Calculated properties

When K2PbCr2O8 (space group No. 166) is calculated with DFT-HSE06, the theoretical VBM–CBM gap is 3.63 eV.

When CaAg4F6 (space group No. 1) is calculated with DFT-HSE06, the theoretical VBM–CBM gap is 2.43 eV.